Calculated properties

crystal	space group	case	theory	remark	result
InGaZnO₄	P2/m	defect pair of aluminum incorporated on the zinc sublattice and fluorine in an interstitial position, ordered alloy phase	HSE06	shallow levels aren't counted	lowest charge at which the defect is stable 0 e
CrH₂	I4/mmm	(1 0 1) slab, terminated by H over Cr	r2SCAN	-	outward relaxation of surface H atoms relative to the slab center 0.16 angstrom
CaZn₂Al₂	I4/mmm	(0 0 1) slab, terminated by half a layer of Ca over Zn	r2SCAN	-	average surface stress (fxx + fyy)/2 (positive in tension) -0.4 N/m
β-V2N	P-31m	dilute Al solute	r2SCAN	it replaces V	heat of solution ΔH_sol at the solubility limit 1.47 eV; volume change 0.7 Å³ per solute atom